compound, space group, case, method, remark, result
Mo(110) with half a monolayer of O adsorbed at three-fold hollows in a (2×1) pattern, -, "surface Mo atom (bonded to O and 10 Mo, and to N of the adsorbate; 1.0 Å below the adsorbate-free surface's top heavy atom) beside intact adsorbed 1,2,4-triazole, coverage 0.89 × 10¹⁴ cm⁻²", PBEsol ΔSCF on r2SCAN+rVV10 geometries, "its lab check passed, but had no case like this", "Mo 3d5/2 core-level binding energy (CLBE, Fermi-level reference, aligned to one measured peak) 228.16 eV; ΔBE(Mo 3d5/2) vs. the substrate peak 0.26 eV"
α-quartz SiO2, P3221, "As on Si's site next to N on O's site, charge +1, spin 1/2, about C1 symmetry, nucleus: O with 2 Si at 1.59 to 1.62 Å, 2.63 Å from the atom with the most spin", r2SCAN on HSE06 geometries, -, ¹⁷O quadrupolar coupling constant C_Q -5.05 MHz; spin density integrated over the atom's Voronoi cell 0.007 electrons
gas-phase dissociation Ru(C4H6)(CO)3⁻ (rearranged) → Ru(C4H6)(CO)2⁻ + CO, -, ligand: butadiene, ωB97M-V//ωB97X-D3(BJ), not checked against measurements, D(0 K) 0.72 eV
bond-breaking step that turns adsorbed CH3CCHC(CH3)O into adsorbed CH3CCHCCH3 plus oxygen adatom on Al/Sc-terminated Al3Sc(111), -, -, RPBE//rev-vdW-DF2, not checked against measurements, ΔE_r (each adsorbed species calculated separately) -1.49 eV
the gas-phase dissociation SiH3(CH2SiMe3) → SiH2(CH2SiMe3) + H, -, -, r2SCAN-D4//ωB97X-D3(BJ), not checked against measurements, dissociation energy at 0 K 3.69 eV
a-GaZnO (Ga:Zn = 5:1), -, "O atom (bonded to 3 Ga; 2.64 Å from the defect) at an O vacancy (charge +2; the missing O was bonded to 1 Ga and 2 Zn; nearest metals Ga at 2.3 Å, Zn at 2.9 Å, Ga at 2.9 Å, Zn at 2.9 Å and Ga at 3.3 Å)", LAK on r2SCAN geometries, such values missed their lab check; a learned potential made the glass, ¹⁷O quadrupolar coupling constant C_Q 6.14 MHz
Si(100) 2×1 with both atoms of every dimer bearing one H, -, "etch step (*Ge)2(*SiH)SiH + H2O2(g) → (*Ge)(*SiH)SiH(OH) + *Ge(OH) (H2O2 breaking the Si-Ge back bond; Ge in place of two of the site's Si neighbours), surface area of 1.18 nm² per cell", transition-state theory on RPBE//r2SCAN+rVV10, r2SCAN+rVV10 missed its lab check on barriers; a lower path may exist; a structure isn't fully relaxed, "log10 of the rate per vacant site in s⁻¹ for barrier crossing from the gas phase, 1 Torr and 25 °C -15.6; log10 of the rate per vacant site in s⁻¹ for barrier crossing from the gas phase, 1 Torr and 250 °C -7.9; log10 of the rate per vacant site in s⁻¹ for barrier crossing from the gas phase, 1 Torr and 600 °C -3.6"
hydroxylated m-ZrO2(-111) with 4.5 bridging OH/nm², -, "MoOF4 adsorbed, 1.33 nm² surface unit cell, gas-phase pressure of 10 Pa", transition-state theory on ωB97M-V//r2SCAN+rVV10, not checked against measurements; includes a rearrangement of the surface, "base-10 logarithm of the equilibrium fractional coverage of the intact adsorbate at 250 °C, without reactions 0.0"
gas-phase electron-impact dissociative ionization e + SbH2F → SbHF⁺ + H + 2e, -, -, CCSD(T)//ωB97X-D3(BJ), not checked against measurements, thermochemical onset at 0 K 11.36 eV
InSb, -, copper incorporated on the indium sublattice, r2SCAN+rVV10, the spin is unsure, "unpaired-electron count n_unp at a net charge of -1 1; unpaired-electron count n_unp at a net charge of -2 0.0; on-site magnetic moment of Cu in the -1 charge state, integrated over the PAW sphere 0.07 μ_B"
gas-phase electron-impact dissociative ionization e + AsOF → AsF⁺ + O + 2e, -, -, PBE0-D3(BJ)//ωB97X-D3(BJ), not checked against measurements, thermochemical onset at 0 K 14.71 eV
pristine W(110), -, "reaction [S]* + Mo(CO)6 → [S]Mo(CO)5* + CO at a full inhibitor layer of benzenethiol (bound by PhSH → C6H5* + S* + ½ H2; 2.0 per nm²), 1.48 nm² surface unit cell, gas-phase pressure of 10 Pa", transition-state theory on r2SCAN+rVV10, "not checked against measurements; from a constrained structure, not a true saddle; with estimated vibrations", "lg(r_net / s⁻¹) per site, competing pathways excluded, T = 150 °C 1.8; lg(r_net / s⁻¹) per site, competing pathways excluded, T = 250 °C -0.4; lg(r_net / s⁻¹) per site, competing pathways excluded, T = 350 °C -0.2"